Calculated properties

monoclinic N2S3Sm4 [C2/m] | r2SCAN shifted to the HSE06 gap (remark: 4f levels left out) | calculated onset above band gap: 0.92 eV | onset of direct absorption at 10 per μm: 3.47 eV | direct absorption at 589 nm: 0.00 per μm | efficiency of an ideal solar cell 0.5 μm thick by direct absorption: 6.7 %
Ti2TaW2Mo4 [C2/m] | r2SCAN meta-GGA | states at Fermi level with spin-orbit coupling: 0.72 per eV per atom
triclinic C16H28N2NiO8 [P-1] | r2SCAN+rVV10 | magnetisation: 0.055 T
orthorhombic GeHfPd6 [Cmmm] | r2SCAN meta-GGA | bulk modulus: 178 GPa
monoclinic MoW [Cm] | r2SCAN meta-GGA | bulk modulus: 296 GPa
tetragonal GdMg [P4/mmm] | r2SCAN meta-GGA | states at the Fermi level: 0.72 per eV per atom
triclinic FeMn2MoO6 [P1] | r2SCAN+U shifted to the HSE06 gap | calculated onset above band gap: 0.08 eV | onset of direct absorption at 10 per μm: 2.04 eV | direct absorption at 589 nm: 11 per μm | efficiency of an ideal solar cell 0.5 μm thick by direct absorption: 29.8 %
Na3PaO4 [Cmmm] | r2SCAN meta-GGA | energy of formation: -2.71 eV/atom